Computed values

crystal & space group & system & functional & remark & result \\
\hline
clean Ru(0001) surface & - & reaction RuO4 → RuO3* + O* at a full inhibitor layer of hexafluoroacetylacetone (enol) (bound by Hhfac → C5HO2F6* + ½ H2; 2.5 per nm²), lateral cell area 1.57 nm², under 10 Pa of gas & transition-state theory on optB88-vdW//r²SCAN+rVV10 & not checked against measurements; from a constrained structure, not a true saddle; its electronic state is in doubt; other bonds change too; the rate leaves out the wait in a deeper state, so may be far too fast; the top may be a constrained point on the way into the layer; with estimated vibrations & log10(k_rev/s⁻¹) at 250 °C -24.9 \\
the gas-phase abstraction Co(tmeda)Cl2 + CH3 → Co(CH3N(CH3)CH2CHN(CH3)CH3)Cl2 + CH4 & - & tmeda: tetramethylethylenediamine & PBE0-D3(BJ)//ωB97X-D3(BJ) & the same calculation in ωB97M-V missed its lab check on transition metals' reaction enthalpies; spin-contaminated & enthalpy change of the reaction at 298 K -53.9 kJ/mol \\
Ta adatom on a free-standing GaS monolayer containing a single top-layer S vacancy & - & - & r²SCAN+rVV10 & this method missed its lab check & binding energy at the most stable site, relative to the free atom (positive = bound) 6.35 eV; E_f at the lowest-energy site (μ_Ta = bulk Ta) 1.95 eV; energy change from an adatom on the pristine sheet to the most stable site -3.61 eV \\
vacant O site near the interface of (001)-oriented monoclinic HfO2 on amorphous SiO2 & - & site in the amorphous SiO2 film, 3.5 Å off interface 2, CN = 2 (Si) & HSE06 & one site in one model; a metastable level; includes a wider rearrangement of the stack; this method missed its lab check & height of the +2/+1 charge-state transition level above the valence band maximum of monoclinic HfO2 2.91 eV; E_CBM(monoclinic HfO2) − ε(+2/+1) 2.77 eV; trap energy ET − EV for the +2/+1 transition, with respect to the a-SiO2 valence band 3.52 eV; energy from the +2/+1 transition level up to the amorphous SiO2 CBM 3.96 eV \\
uncovered Mo(110) compared with OH/NH-terminated β-Si3N4(0001) (6.0 and 6.0 per nm² respectively) & - & initial uptake of MoCl5 after the inhibitor pyridine (100 Pa; a layer with a one-molecule gap in each cell wherever it stays), precursor partial pressure 10 Pa & transition-state theory on r²SCAN+rVV10 (no better than guessing on published processes) & this method missed its lab check on sticking probabilities; first steps on ideal surfaces, not a film's selectivity; the limits are for a further step that takes 1 s or no time; the slab has a lower form; this approach missed its lab check on selectivity; uptake on Mo(110) may be too high; uptake on hydroxylated Si3N4 may be too high & lower bound on log₁₀(r_Mo(110)/r_Si3N4) for hydroxylated Si3N4 at 250 °C 0.0; upper limit of log10 of the uptake rate on Mo(110) over that on hydroxylated Si3N4 at 250 °C 4.8 \\
cubic Pd & No. 225 & carbon hopping between interstitial positions & PBEsol + harmonic transition-state theory on rescaled r²SCAN geometries and vibrations & the same calculation in r2SCAN missed its lab check on diffusivities; run without spin, though r2SCAN would give the crystal moments & log₁₀[D(100 °C)/(m² s⁻¹)] -24.8; log₁₀[D(400 °C)/(m² s⁻¹)] -16.5; log₁₀[D(800 °C)/(m² s⁻¹)] -12.7; apparent activation energy of the diffusion coefficient at 400 °C 1.37 eV; common logarithm of the diffusion frequency factor D₀ in m²/s at 400 °C -6.2 \\
atomic Os adsorbed on the Al-terminated (111) facet of OsAl (structure type CsCl) & - & unreconstructed surface, lowest-energy termination & PBEsol + transition-state theory with r²SCAN vibrations & the same calculation in r2SCAN missed its lab check on pure metals' adatoms; this ideal face wouldn't be stable in equilibrium & log10[D_defect (cm²/s)] at T = 300 °C -16.8 \\
otherwise hydrogen-saturated 2×1 silicon (001) surface & - & band of the bend of OH bonded to Ge (one mode per cell) at the reacting site after the step H2O(g) → OH* + H* (at the two atoms of one dimer (bare Ge and bare Ge)), in-plane cell area of 2.4 nm² & rev-vdW-DF2 & not checked against measurements; the product may have lower forms & infrared intensity I⊥ (per cell, field perpendicular to the surface plane) 30 km/mol \\
pair of neutral Al and Nb atoms in vacuum & - & lowest-energy electronic solution found, vs. two non-interacting atoms & scalar-relativistic PBE0 & not checked against measurements & interaction energy at a separation of 1.8 Å 2.674 eV; interaction energy at a separation of 2 Å 0.208 eV; interaction energy at a separation of 2.2 Å -1.308 eV; interaction energy at a separation of 2.4 Å -1.912 eV \\
gas-phase EI fragmentation pathway GeH2Br + e⁻ → GeH2 + Br⁺ + 2e⁻ & - & - & r²SCAN-D4//ωB97X-D3(BJ) & not checked against measurements & thermodynamic threshold (T = 0 K) 14.55 eV \\
Al & Fm-3m & Mo-H pair (Mo on Al's site and interstitial H), 108-site supercell, 3.40 Å apart, sharing 2 host neighbours, H beside 4 Al & PBEsol on rescaled r²SCAN geometries & not checked against measurements; takes r2SCAN's k-mesh correction, which is too large for this functional & binding energy (positive for attraction) 0.063 eV \\
the gas-phase dissociative electron attachment e⁻ + GeMeI → GeI⁻ + CH3 & - & - & B2GP-PLYP-D3(BJ)//ωB97X-D3(BJ) & not checked against measurements & thermodynamic threshold (T = 0 K) 1.14 eV \\
proton bound to O at the 180° domain wall on (100) in tetragonal BaTiO3 & - & a, b lattice-matched to SrTiO3, defect charge +1 e, position (0.5, 0, 0.5) in fractions of the non-polar parent unit cell, 1 defect/65 Å² of domain wall, wall constrained to stay flat while moving & r²SCAN on r²SCAN+rVV10 geometries & not checked against measurements; the path didn't fully converge; uncorrected for its images' field, which can attract the wall & barrier to the wall stepping through the defect in the more favourable direction 0.397 eV; activation energy of the single wall step that crosses the defect, taken in the harder direction 0.397 eV; Ea for domain-wall motion past the defect (overall, easy direction) 0.397 eV; overall energy barrier for the domain wall to pass the defect, harder direction 0.397 eV \\
low-density a-InGaZnO4 model with ρ = 5.24 g·cm⁻³ & - & Ga atom (bonded to 4 O; 3.17 Å from the defect) at an O vacancy holding two H (charge +2; as one H on metal and a hydroxyl; the missing O was bonded to 2 In and 1 Ga; nearest metals Ga at 1.8 Å, In at 2.3 Å, In at 2.4 Å, Ga at 3.2 Å and In at 3.4 Å) & r2SCAN & such values missed their lab check; a learned potential made the glass; the sign means little, as η is near 1 & ⁷¹Ga C_Q 15.8 MHz; quadrupolar asymmetry 0.95 \\
amorphous mixed oxide of indium, gallium and zinc in the atomic proportions 10:1:1 & - & O atom (bonded to 2 In and 1 Ga; 3.04 Å from the defect) at interstitial H (charge +1; as a hydroxyl; nearest metals In at 2.5 Å, In at 2.6 Å, In at 2.8 Å, In at 2.9 Å and In at 2.9 Å) & HSE06 on r²SCAN geometries & such values missed their lab check; a learned potential made the glass; the structure isn't a minimum in HSE06; includes a lasting rearrangement of the glass & C_Q(¹⁷O) 3.88 MHz \\
native copper oxide modeled as Cu2O(100) with 5.6 bridging OH nm⁻² & - & reaction O-H* + Ru(tmm)(CO)3 → O-Ru(CO)3(tmm·H)* (Ru(tmm)(CO)3 = tricarbonyl(trimethylenemethane)ruthenium) at a full inhibitor layer of bis(dimethylamino)dimethylsilane (bound by SiMe2(NMe2)2 + H* → SiC4H12N* + C2H7N; 1.4 per nm²), less one molecule per cell,, A = 1.43 nm² per cell & rev-vdW-DF2//r²SCAN+rVV10 & not checked against measurements & ETS − E(separated reactants) 0.31 eV; activation barrier relative to the adsorbed state 0.88 eV; transition-state destabilization by the inhibitor (positive if raised), inhibited minus uninhibited surface at their respective best sites -0.09 eV; reaction energy from the separated reactants to the adsorbed products -0.18 eV \\
monolayer of MoS2 & - & one impact of a neutral 25 eV Xe atom, incident along the normal, on a line that passes 1.44 Å from S at the top and 1.89 Å from S at the top, slab at 0 K, depths below the host's highest atom, negative above it & r²SCAN molecular dynamics & one trajectory, not a mean & net potential-energy increase ΔEp after 65.5 fs 15.89 eV; net potential-energy increase ΔEp after 108 fs 19.90 eV; net potential-energy increase ΔEp after 184.4 fs 12.27 eV; net potential-energy increase ΔEp after 205.6 fs 9.06 eV; net potential-energy increase ΔEp after 226.4 fs 6.00 eV; net potential-energy increase ΔEp after 265.9 fs 9.09 eV \\
lone Co ad-atom directly on TiN(100), with no layer in between & - & - & r²SCAN+rVV10 & this method missed its lab check on metal adatoms; the program warned about an electronic state; functionals disagree on its spin & energy of adsorption from the free atom (negative for stable adsorption) -2.310 eV \\
surface reaction MoO2(C2H5)Cl* + H* ⟶ MoO2Cl* + C2H6* on the Mo(110) slab & - & - & optB88-vdW//rev-vdW-DF2 & this method puts whole depositions too far uphill & ΔE_rxn (species adsorbed separately) 0.28 eV \\
H impurity replacing O at the 180° DW on (100) in the polar o-phase (Pca2_1) of HfO2 & - & with the tetragonal pattern reversed and the polar layers in register, charge +1, defect at (0.25, 0.75, 0.25) of the non-polar parent's cell, 3-fold O site, one defect per 51 Å² of wall & r²SCAN+rVV10 & not checked against measurements; the wall slides freely from some places; uncorrected for its images' field, which can attract the wall & trapping energy of the defect at the domain wall, positive if attractive 0.411 eV \\
clean Cu(111) surface & - & reaction Hacac → acac* + H* (by O-H scission; Hacac = acetylacetone (enol)), lateral cell area 0.88 nm², under 10 Pa of gas & transition-state theory on r²SCAN+rVV10 & this method missed its lab check on sticking probabilities; assumes that the H is carried off & log10 of the net rate per site in s⁻¹ at 150 °C, ignoring competing reactions -0.5; log10 of the net rate per site in s⁻¹ at 250 °C, ignoring competing reactions -0.4; log10 of the net rate per site in s⁻¹ at 350 °C, ignoring competing reactions -0.2; log10 of the net rate per site in s⁻¹ at 450 °C, ignoring competing reactions -0.1 \\
amorphous ternary oxide containing gallium and zinc in a mole ratio of 1 to 2 & - & O atom (bonded to 1 Ga and 2 Zn; 2.65 Å from the defect) at interstitial H (charge -1; as H on metal; nearest metals Zn at 1.7 Å, Zn at 1.7 Å, Zn at 2.6 Å, Ga at 2.6 Å and Zn at 3.4 Å) & HSE06 on r²SCAN geometries & such values missed their lab check; a learned potential made the glass; usually not the lowest form at this charge & C_Q(¹⁷O) 5.32 MHz \\
CH2CC(ads) → CHCC(ads) + H(ads) on Si-terminated PtSi(011) (axes b < a < c) & - & - & rev-vdW-DF2 & not checked against measurements & ΔE_rxn (species adsorbed separately) 0.77 eV \\
orthorhombic IrSi & No. 62 & freestanding nanowire (growth direction [010], diameter 0.74 nm), 10 atoms/cell, cell formula Ir5Si5, 300 K, I ∥ wire axis & RPBE on rescaled r²SCAN geometries & not checked against measurements; functionals differ widely on its moments; its moments gain little, and may vanish with more k-points & G_ball 3.92 G₀; specific ballistic conductance Gb/A 0.684 ×10¹⁵ S/m²; ballistic conductance per area normalized to the bulk value 1.01; conductivity ratio σ/σ_bulk assuming equal, constant relaxation times 0.637 \\
single Au atom on unsupported graphene with a six-carbon pore, one hexagon in size, whose 6 pore-edge atoms are substituted by N & - & - & rev-vdW-DF2 on r²SCAN+rVV10 geometries & the same calculation in r2SCAN+rVV10 missed its lab check & binding energy at the most stable site, relative to the free atom (positive = bound) 2.30 eV; energy change from an adatom on the pristine sheet to the most stable site -1.93 eV \\
rhombohedral InGaZnO4 (R3m) with Mg substituting for 25% of the Zn (3.1×10²¹ dopants per cm³) & - & host crystal with unmixed Ga and Zn layers at its undoped r2SCAN lattice constants, regularly spaced neutral dopants, without spin-orbit effects & r2SCAN & not checked against measurements & conduction band velocity normalized to the undoped band's at the level one electron per dopant would reach (corrected for the dopant array's band folding) 1; unfolded CB spectral weight at EF assuming 1 e⁻ per dopant 99 %; Mg contribution to the conduction band at the energy reached by filling it with one electron per dopant 0.5 %; projection of the pristine host conduction band onto the atom the dopant replaces, at the Fermi energy assuming one electron per dopant 1.9 % \\
the reaction 7 AlH3(N(CH3)3)(g) + Ti(CH3)Cl3(g) → Al3Ti(s) + AlH2(CH3)(g) + 3 AlH2Cl(g) + 7 N(CH3)3(g) + 13/2 H2(g) & - & - & ωB97M-V with measured sublimation enthalpies and rev-vdW-DF2's formation energy of the solid & this method missed its lab check & ΔH_rxn(298 K) 2.13 eV \\
amorphous Al2O3 with 7.2 OH per 100 Å² of surface & - & reaction Ru(tmm)(CO)3 → Ru(tmm)(CO)2* + CO (Ru(tmm)(CO)3 = tricarbonyl(trimethylenemethane)ruthenium) at a full inhibitor layer of aniline (bound by aniline + OH* → C6H6N* + H2O; 4.5 per nm²), lateral cell area 1.11 nm², under 10 Pa of gas & transition-state theory on ωB97M-V//r²SCAN+rVV10 & not checked against measurements; a surface atom is drawn up, over an unknown barrier; from a constrained structure, not a true saddle; one patch of a glass that a learned potential made; the final products' energy is unknown; the slab has a lower form; with estimated vibrations & log10 of the net rate per site in s⁻¹ at 150 °C, ignoring competing reactions -71.3; log10 of the net rate per site in s⁻¹ at 250 °C, ignoring competing reactions -57.8; log10 of the net rate per site in s⁻¹ at 350 °C, ignoring competing reactions -48.5 \\
tetragonal (P42/nmc) ZrO2 with Ca on 3.12% of the cation sites and compensating vacancies on 1.56% of the O sites & - & clamped to the polar phase's (111) plane at -1% biaxial strain, in its own lowest orientation, one quasi-random Zr31CaO63 cell & LDA & not checked against measurements & ε∞ (mean) 5.52 \\
transition state of the gas-phase abstraction Ir(EtCp)(chd) + OH → Ir(cyclo[C(CHCH3)CHCHCHCH])(chd) + H2O & - & doublet path; chd: 1,3-cyclohexadiene & ωB97X-D3(BJ) & - & C-H distance (breaking bond) 1.18 Å; Mayer bond order for the C-H bond being cleaved 0.74; forming O–H bond length 1.42 Å; Mayer bond order (MBO) of the O–H bond being formed 0.29 \\
[Sc(HO2)(H2O)5]²⁺(aq) & - & distorted pentagonal bipyramidal, singlet, ligand bound by 1 O and 1 OH, protonated at coordinated O; ligand, in any protonation state: peroxide & ωB97M-V/SMD//B3LYP-D4 with no outer waters & - & Sc charge in Knizia's intrinsic atomic orbital scheme 1.46 e; IAO-derived net charge of bound HO2 -0.45 e; ⟨q_IAO⟩ of the H₂O ligands 0.20 e; intrinsic atomic orbital (IAO) charge of the most positive hydrogen 0.447 e \\
layer of adsorbed CO on silicon-terminated Mo5Si3 (110) & - & in-plane cell area 1.01 nm² & rev-vdW-DF2 & - & electron work function at a surface coverage of 6.0 nm⁻² 5.82 eV; Δq_Bader per adsorbate (mean, negative for electron gain) at 6.0 nm⁻² -0.44 e; electron work function at a surface coverage of 8.0 nm⁻² 6.11 eV; Δq_Bader per adsorbate (mean, negative for electron gain) at 8.0 nm⁻² -0.48 e; electron work function at a surface coverage of 9.9 nm⁻² 6.26 eV; Δq_Bader per adsorbate (mean, negative for electron gain) at 9.9 nm⁻² -0.52 e \\